Computed values

crystal & case & theory & remark & base-10 logarithm of the reaction probability per incident gas molecule at 300 °C, if not blocked by the layer \\
\hline
the reaction MoCl5* → MoCl4* + Cl* on Mo(110) precovered with 3.6 CH3 per nm² & 1.12 nm² cell & harmonic transition-state theory on RPBE//rev-vdW-DF2 & the saddle has no imaginary mode on a rigid slab; the layer rearranges into a higher form than its reference, and a lower one may exist; may be too fast, as any rise to the separated fragments isn't counted & 0.0 \\